Computed values

At the r²SCAN level, a (31-4) slab of Ce5C6Br3 (space group #12) (top layer 2 Ce, then CeC6Br3) shows a tensile surface stress averaged over directions of 0.6 N/m.

According to r2SCAN+U, a (010) slab of Bi3FeO6 (space group #36) (top layer 2 O, then O) has a tensile surface stress averaged over directions of -0.1 N/m.